CuNiCoFeO4 (Pm)
functional: r2SCAN+U
remark: the magnetic order is undecided
net magnetic moment μ: 0.4 Bohr magnetons per atom

Al3C (P-3m1)
functional: DFT-r2SCAN
net magnetic moment μ: 0.0 Bohr magnetons per atom

rhombohedral Pd3FeHfSc3Sb4 (R3m)
functional: r2SCAN+rVV10
remark: the magnetic order is undecided
net magnetic moment μ: 0.1 Bohr magnetons per atom

triclinic ZrBi2O5 (P-1)
functional: r2SCAN+rVV10
net magnetic moment μ: 0.0 Bohr magnetons per atom

tetragonal ordered CuSe0.2S0.8 (I4/mmm)
functional: r2SCAN+rVV10
net magnetic moment μ: 0.0 Bohr magnetons per atom

monoclinic Ga3Sr2Si4 (P2_1/m)
functional: DFT-r2SCAN
net magnetic moment μ: 0.0 Bohr magnetons per atom

trigonal W3Nb3CaNaO18 (P-3m1)
functional: DFT-r2SCAN
net magnetic moment μ: 0.0 Bohr magnetons per atom

orthorhombic Fe2Sr3O5 (Cmmm)
functional: r2SCAN+U
net magnetic moment μ: 0.0 Bohr magnetons per atom

monoclinic VCrCoCaSe6 (P2/c)
functional: DFT-r2SCAN
net magnetic moment μ: 0.0 Bohr magnetons per atom

tetragonal In2Mg2BaN4 (P4_2/m)
functional: DFT-r2SCAN
net magnetic moment μ: 0.0 Bohr magnetons per atom

cubic tricalcium dinitride (Pn-3m)
functional: r2SCANh
net magnetic moment μ: 0.0 Bohr magnetons per atom

MnFeIn2O6 (R3m)
functional: r2SCAN+U
net magnetic moment μ: 0.0 Bohr magnetons per atom

orthorhombic Zn3WAs4 (Pmn2_1)
functional: r2SCAN+rVV10
net magnetic moment μ: 0.0 Bohr magnetons per atom

TaW2Ge (P42/mmc)
functional: DFT-r2SCAN
net magnetic moment μ: 0.0 Bohr magnetons per atom

hexagonal La3O5 (P6_3/mcm)
functional: DFT-r2SCAN
net magnetic moment μ: 0.0 Bohr magnetons per atom

Ti2CoNi (Pm-3m)
functional: DFT-r2SCAN
net magnetic moment μ: 0.1 Bohr magnetons per atom